DFT results

zinc-blende Si<sub>0.5</sub>Ge<sub>0.5</sub>, Hg substitutional on Si, an ordered alloy, charge -1, spin 1/2, about Cs symmetry, nucleus: Ge with 4 Si at 2.39 to 2.40 Å, 3.82 Å from the atom with the most spin
functional: HSE06 hybrid DFT
remark: sensitive to the k-mesh; the isotropic part lacks core polarization
⁷³Ge principal hyperfine coupling constant of smallest magnitude: -5.17 MHz
⁷³Ge hyperfine principal value A<sub>2</sub> (ordered by magnitude): -5.37 MHz
⁷³Ge principal hyperfine coupling constant (largest in magnitude): -11.0 MHz

cubic yttria (space group Ia-3), Al–Ge defect pair (Al<sub>Y</sub>–Ge<sub>Y</sub>), charge 0, spin 1/2, on the Y site with 6 O at a mean 2.28 Å and the Y site with 6 O at a mean 2.28 Å, about C1 symmetry, nucleus: Ge with 3 O at 1.82 to 1.89 Å, part of the defect and with the most spin
functional: HSE06 hybrid DFT
remark: this charge is never the stable one; the isotropic part lacks core polarization
⁷³Ge principal hyperfine coupling constant of smallest magnitude: -791 MHz
⁷³Ge hyperfine principal value A<sub>2</sub> (ordered by magnitude): -791 MHz
⁷³Ge principal hyperfine coupling constant (largest in magnitude): -842 MHz